First-principles data

compound  space group  case  functional  remark  result
ordered AlSb0.5P0.5  I-42d, no. 122  Ag_i center  the study of a defect (r2SCAN, against HSE06's band edges)  -  defect formation energy at mid-gap under the most favorable growth conditions 1.61 eV; interstitial formation energy at mid-gap (elemental reference) 1.61 eV
Ru-Rh compound RuRh4  I4/m, no. 87  (101) surface  r2SCAN meta-GGA  -  work function φ 4.50 eV
lanthanum zinc oxide La2ZnO4  Pnma, no. 62  -  r2SCAN meta-GGA  -  volume 17.2 Å³/atom
Cu4Te5Se  Pmmn  (021) surface  r2SCAN meta-GGA  -  E_surf 0.28 J/m2
Bi3RuO7  C2221  -  r2SCAN+rVV10  -  density ρ 9.01 g/cm³; formation energy with respect to competing phases 14 meV atom⁻¹; E_coh 4.41 eV per atom
AgTaP2O6(P2O7)  P2_12_12_1, no. 19  Be_i center  r2SCAN, against HSE06's band edges  -  depth of the defect's deepest level from the nearer band edge 1.52 eV
lithium chromium niobium oxide Li24CrNb7O32  Cm, no. 8  -  r2SCAN meta-GGA  -  density ρ 3.92 g/cm³; formation energy with respect to competing phases 12 meV atom⁻¹; E_coh 5.33 eV per atom
Na2GeTeO6  R3, no. 146  -  HSE06 hybrid DFT  -  formation energy from the elements -1.55 eV per atom
Sc2GeTe4  R-3m, no. 166  -  r2SCAN+rVV10  -  computed bandgap energy 0.84 eV
Gd-Ni-Ru compound Gd2NiRu3  P6_3/mmc, no. 194  -  r2SCAN meta-GGA  -  density ρ 10.83 g/cm³; formation energy with respect to competing phases 31 meV atom⁻¹; E_coh 5.53 eV per atom; total density of states (TDOS) at E_F 0.70 per eV per atom
Co-Pt compound Co7Pt6  R-3m, no. 166  -  r2SCAN meta-GGA  -  volume 13.1 Å³/atom
Fe-Al-Sn compound FeAlSn  I4mm, no. 107  -  r2SCAN meta-GGA  -  formation energy from the elements 0.17 eV per atom
tantalum nickel germanide Ta2Ni3Ge  P6_3/mmc, no. 194  -  r2SCAN meta-GGA  -  average vacancy-set energy 2.07 eV
Ni5Zn2Si  Cmmm  -  r2SCAN meta-GGA  -  formation energy from the elements -0.31 eV per atom
potassium molybdenum selenide KMo3Se3  P6_3/m, no. 176  (11-20) surface  r2SCAN meta-GGA  -  E_surf 0.25 J/m2
La-Pb compound La5Pb4  Pnma, no. 62  (101) surface  r2SCAN+rVV10  -  work function φ 3.43 eV
Sr24Nb15TeO64  R3m, no. 160  -  r2SCAN meta-GGA  the magnetic order is undecided  largest site-resolved magnetic moment 0.20 μ_B; magnetic polarization J 0.01 T
BaPd2In3  Cmcm  -  r2SCAN meta-GGA  -  bulk elastic modulus 66 GPa
lithium cobalt iron oxide Li3CoFe2O6  C2/m, no. 12  -  r2SCAN meta-GGA  -  bulk elastic modulus 138 GPa
lanthanum platinum oxide La5Pt2O12  C2/m, no. 12  -  r2SCAN meta-GGA  the magnetic order is undecided  net magnetization 0.05 μB per atom
magnesium manganese oxide Mg3MnO4  Cmmm, no. 65  -  r2SCAN+U  -  bulk elastic modulus 165 GPa
Ba-Ag-Sn compound Ba2Ag2Sn  Immm, no. 71  -  r2SCAN meta-GGA  -  modulus of rigidity (G) 17 GPa; Young's modulus 45 GPa
Ti-Pd-Zn compound TiPd4Zn3  I4/mmm, no. 139  -  r2SCAN meta-GGA  -  density ρ 9.73 g/cm³; formation energy with respect to competing phases 6 meV atom⁻¹; E_coh 3.78 eV per atom; total density of states (TDOS) at E_F 0.27 per eV per atom
Sc-In compound Sc2In3  P4/m, no. 83  -  r2SCAN meta-GGA  -  bulk elastic modulus 69 GPa